Simulation summary

## HfMn2Sb2 (#139)
DFT-r2SCAN results
net magnetization: 1.42 μ_B/atom

## PbBi2HfO6 (R3)
mBJ results
conduction-band effective mass: 0.89 m_e